DFT results

r2SCAN on HSE06 geometries predicts that a Sc dopant on a Si site (Sc_Si) in quartz (SiO2) [P3_221] (charge 0, spin 1/2, about C1 symmetry, nucleus: O with 2 Si at 1.60 to 1.63 Å, 2.52 Å from the atom with the most spin) (remark: HSE06, which gave the structure, may spread the hole too far) has an eQV_zz/h at the ¹⁷O nucleus of -4.74 MHz and a net spin within the atom's Voronoi cell of 0.097 electrons.
ωB97M-V//ωB97X-D3(BJ) predicts that the gas-phase dissociative electron attachment e⁻ + Hf(NMe2)2(OEt) → Hf(NMe2)2 + OEt⁻ (remark: not checked against measurements) has a thermodynamic threshold energy at 0 K of 3.27 eV.